1. monoclinic ZrO₂, arsenic substitutional on zirconium, charge -2, spin 1/2, about C1 symmetry, nucleus: Zr with 7 O at 2.06 to 2.28 Å, 3.16 Å from the atom with the most spin: r²SCAN on HSE06 geometries (remark: this charge is never the stable one) ⁹¹Zr nuclear quadrupole coupling constant (NQCC) -21.4 MHz, atomic spin population (Voronoi partitioning) 0.015 electrons
2. the reaction TiF4* + Al* → TiF3* + AlF* on Al-terminated Al3Ti(110): harmonic transition-state theory on optB88-vdW//rev-vdW-DF2 (remark: the same calculation in rev-vdW-DF2 missed its lab check on barriers; the saddle is only one stage's, and another may be higher; DFT didn't follow the whole path) 200 °C forward rate constant per site at unit coverages, log10(k/s⁻¹) 3.6, 300 °C forward rate constant per site at unit coverages, log10(k/s⁻¹) 5.2, 400 °C forward rate constant per site at unit coverages, log10(k/s⁻¹) 6.4, log10 of the site-normalized backward rate constant in s⁻¹ at unit coverages, 300 °C 8.7
3. alpha-Al2O3 in R-3c, W on Al's site, neutral, 3 unpaired electrons, 1e20 defects/cm³, 300 K, relaxation-time approximation: PBEsol (partly with r²SCAN force constants) + T-matrix and Boltzmann transport (remark: the same calculation in r2SCAN missed its lab check; leaves out scattering by the defect's spin or reorientation; may not be converged in the phonon mesh) upper cutoff frequency for 50% of the cumulative phonon thermal conductivity 5.3 THz, phonon mean-free-path threshold below which 50% of heat conduction occurs 24 nm
4. gas-phase reaction Ge(nBu)Cl3 → GeCl3 + nBu: PBE0-D3(BJ) reactant Ge-C distance to the leaving group 1.929 Å, overall Wiberg-Mayer bond order between the leaving ligand and the rest of the complex 0.88, relaxed force constant of the dissociating bond 262 N/m, QTAIM charge of the leaving ligand in the reactant -0.21 e, non-ZPE-corrected dissociation energy to fragments in their unrelaxed geometries 351 kJ/mol
5. Si in Fd3̄m, Cl_i at the 30° Shockley partial, Burgers vector 1/6⟨112⟩, line along ⟨110⟩, glide plane (111), core structure: glide set, with its core atoms paired along the line, one defect per 15.4 Å of line: DFT-r2SCAN nearest-neighbor distance of Cl in bulk, q = +1 2.14 Å, Löwdin atomic charge on Cl in the bulk (q = +1) 0.00 e
6. a-InGaZnO₄ at a low density of 4.75 g/cm³, In atom (with a share of the trapped electrons; neighbours O at 2.12, 2.15, 2.18 and 2.32 Å; nearest metal Ga at 2.81 Å; 1.89 Å from the defect) at an O vacancy (charge 0; the missing O was bonded to 1 In and 2 Ga; nearest metals Ga at 1.5 Å, In at 1.9 Å, Ga at 2.7 Å, Zn at 3.2 Å and Zn at 3.3 Å): DFT-r2SCAN (remark: not checked against measurements; a learned potential made the glass; with the core hole its sign may differ) In 1s BE shift (initial state only) vs. mean In BE of the defect-free film 0.23 eV, change in the atom's initial-state In 1s binding energy on introducing the defect -0.02 eV
7. gaseous CFClBr, name: bromochlorofluoromethyl radical: binary-encounter-Bethe (BEB) theory on Hartree-Fock orbitals with an ωB97M-V threshold (remark: not checked against measurements) 10 eV total electron ionisation (EI) cross-section 0.0849 Å², 12 eV total electron ionisation (EI) cross-section 0.248 Å², 15 eV total electron ionisation (EI) cross-section 1.15 Å², 20 eV total electron ionisation (EI) cross-section 3.05 Å², 30 eV total electron ionisation (EI) cross-section 5.89 Å², 50 eV total electron ionisation (EI) cross-section 8.39 Å²
8. bare Mo(110) surface, surface Mo atom (bonded to H and 10 Mo, and to 2 C of the adsorbate; 0.2 Å above the adsorbate-free surface's top heavy atom) beside intact adsorbed (benzene)(1,3-cyclohexadiene)ruthenium, areal coverage of 0.89 per square nanometer: r²SCAN ΔSCF on r²SCAN+rVV10 geometries (remark: its lab check passed, but had no case like this; partly dissociated, with a bond stretched by over 18%) Mo 3d5/2 BE (vs. E_F, one-point calibration to experiment) 228.09 eV, ΔBE(Mo 3d5/2) vs. the substrate peak 0.19 eV, Mo 3d5/2 XPS shift due to initial-state effects, measured from the substrate's own peak 0.30 eV, core-hole screening contribution to the Mo 3d5/2 BE shift relative to the substrate signal -0.11 eV
9. pristine Ru(0001), reaction [C2H5O]* + Ru(PhEt)(Et-chd) → [C2H5O]Ru(PhEt)* + Et-chd (Ru(PhEt)(Et-chd) = (1-ethyl-1,4-cyclohexadiene)(ethylbenzene)ruthenium) at a full inhibitor layer of ethanol (bound by EtOH → C2H5O* + ½ H2; 5.7 per nm²), less one molecule per cell,, surface cell area 1.57 nm², p = 10 Pa: transition-state theory on rev-vdW-DF2//r²SCAN+rVV10 (remark: not checked against measurements; from a constrained structure, not a true saddle; the true top may be higher; with estimated vibrations) k_B T² d ln k/dT for the reaction from the adsorbed state at 250 °C 3.16 eV, log10[k(250 °C)/s⁻¹] for the adsorbed precursor state reacting -16.8, log10 of the fraction of impinging molecules that react at 250 °C -31.7
10. fifth transition state in the aqueous cleavage of the Si-O bond of Si(OSiH3)3-OH (a cluster model of SiO2) by HF with HCl, 3 further explicit waters, etchant at 1 mol/L, its parts already together, associative path; at this point: Si-O breaks: B3LYP-D4/C-PCM length of the Si–O bond to the leaving group 2.221 Å, absolute value of the imaginary frequency 75 cm^-1
11. ring-C5 adsorbed on Ir(111), ring-C5: a ring of bare carbon atoms: rev-vdW-DF2 (remark: this method missed its lab check) formation energy relative to CH₄(g) and H₂(g) 10.21 eV
12. Cu2O(100) with 5.6 bridging OH per nm² (a model of copper's native oxide), reaction O-[C3H9Si]* + MoCl5 → O-MoCl4* + [C3H9Si]Cl at a full inhibitor layer of (dimethylamino)trimethylsilane (bound by SiMe3(NMe2) + H* → SiC3H9* + C2H7N; 2.8 per nm²), less one molecule per cell,, 1.43 nm² cell: rev-vdW-DF2//r²SCAN+rVV10 (remark: not checked against measurements; other bonds change too) ΔE, separated reactants → adsorbed products -1.06 eV, reaction energy between isolated reactants and isolated products -0.64 eV
13. Pca2₁ HfO₂ with 3.12% Ca on cation sites, compensated by vacancies on 1.56% of O sites, no applied stress, random alloy modelled by one Hf₃₁CaO₆₃ SQS, single-domain, axis convention: 1 the longest axis, 3 parallel to P on the fluorite-referenced branch: DFT-HSE06 (remark: not checked against measurements) elastic stiffness constant C11 366 GPa, elastic stiffness constant C22 405 GPa, elastic stiffness constant C33 404 GPa, elastic stiffness constant C23 130 GPa, elastic stiffness constant C13 107 GPa, elastic stiffness constant C12 141 GPa
14. (101)-oriented α-cristobalite SiO₂ with a single-silanol surface concentration of 4.9 × 10¹⁴ cm⁻², Al atom (in C4H10AlO4; bonded to 2 O, and to 2 O of the surface) of the adsorbed product of the step O-AlMe(OiPr)* + O3 → O-Al(OiPr)(OOOMe)* (earlier: AlMe2(OiPr) monomer binds at O-H and loses Me as CH4), areal coverage of 0.61 per square nanometer: HSE06 ΔSCF on r²SCAN+rVV10 geometries (remark: its lab check passed, but had no case like this; its calibration, in a metal, may not carry over; the product may have lower forms) Al 2p3/2 XPS peak position on a binding-energy scale zeroed at the adsorbate-free surface's vacuum level and calibrated with one measured line 80.28 eV
15. wurtzite ZnO in P63mc, vacancy of O next to a vacancy of Zn, charge +1, spin 1/2, about C1 symmetry, nucleus: O with 3 Zn at 1.99 to 2.00 Å, with the most spin: DD-PBE0 on HSE06 geometries ¹⁷O Fermi contact term -51.9 MHz, A_dip(¹⁷O) (A∥ = A_iso + 2A_dip) -122 MHz, eQV_zz/h at the ¹⁷O nucleus -12.7 MHz, atomic spin population (Voronoi partitioning) 0.831 electrons
16. amorphous Si3N4 with 4.3 NH2 and 4.3 NH per nm², reaction N-H* + Ru(C6H6)(chd) → N-Ru(C6H6)(chd·H)* (Ru(C6H6)(chd) = (benzene)(1,3-cyclohexadiene)ruthenium) at a full inhibitor layer of acetylacetone (enol) (bound by Hacac + NH2* → C5H7O2* + NH3; 3.4 per nm²), less one molecule per cell,, 1.16 nm² cell, gas at 10 Pa: transition-state theory on HSE06-D3(BJ)//r²SCAN+rVV10 (remark: not checked against measurements; a spectator ligand has slipped on or left its metal; an unconfirmed saddle; its edge-sharing tetrahedra may be unusually reactive; one patch of a glass that a learned potential made; the product can fall back, so it assumes a further step that takes 1 s; the slab has a lower form; with estimated vibrations) base-10 logarithm of the per-site net rate in s⁻¹ at 150 °C, assuming no competing reactions -33.1, base-10 logarithm of the per-site net rate in s⁻¹ at 250 °C, assuming no competing reactions -29.7, base-10 logarithm of the per-site net rate in s⁻¹ at 350 °C, assuming no competing reactions -27.4